Computed values

DFT (PBEsol) gives Fe₈Ag [I4/mmm] (-3.6% biaxial strain in the (001) plane) a total magnetic moment per atom of 2.2 μB/atom.